Simulation summary

* compacted amorphous SiO2, reaction Si-O + NH3 → Si-NH2 + H-O of one molecule with one Si-O bond, one bond chosen as representative, 1.62 Å long, coordination 4 O at the attacked Si and 2 Si at the leaving O, angle at that O 125°: r²SCAN+rVV10 (remark: not checked against measurements; the glass is a bond-switching model; other bonds change too) encounter complex energy relative to the infinitely separated molecule and glass 0.87 eV
* H_i in amorphous InGaZnO4, 168-atom supercell, sample 8: DD-PBE0 + transition-state theory with r²SCAN prefactors (remark: a learned potential made the glass; the activation energy is too high, to judge by measurements; corrected for the glass's own relaxation) defect diffusivity at 100 °C in charge state +1, as log10(D in cm²/s) -19.0, defect diffusivity at 200 °C in charge state +1, as log10(D in cm²/s) -15.4
* bare alpha-Al2O3 (0001), C atom (bonded to 2 H and O, and to O of the surface) of intact adsorbed HCHO, areal coverage of 0.73 per square nanometer: r²SCAN ΔSCF on r²SCAN+rVV10 geometries C 1s core-level binding energy (CLBE, from the surface's pre-adsorption vacuum level, aligned to one measured peak) 292.31 eV
* bixbyite Y2O3, iron on the yttrium site, charge -2, spin 3/2, on the Y site with 6 O at a mean 2.28 Å, about C1 symmetry, nucleus: O with 3 Y at 2.17 to 2.23 Å, 2.84 Å from the atom with the most spin: r²SCAN on HSE06 geometries nuclear quadrupole coupling constant of ¹⁷O -0.81 MHz, local spin population from Voronoi analysis 0.016 electrons